| crystal | case | theory | remark | number of contacts per unit area between film Zr and electrode Ta atoms [per nm²] | minimum d(Zr–Ta) across the interface (film Zr, electrode Ta) [Å] | mean interfacial bond length between film Zr and electrode Ta [Å] |
|---|---|---|---|---|---|---|
| shorted metal-ferroelectric-metal structure of Pca2_1 Hf0.5Zr0.5O2(001) with Ta-terminated TaC(111) as top and bottom electrodes | 8 cation planes thick, ordered alloy, rock-salt TaC strained to fit the film, abrupt single-domain model, polarization counted from cubic fluorite, at the interface that the polarization points toward | r²SCAN+rVV10 | not checked against measurements | 15.1 | 2.93 | 3.38 |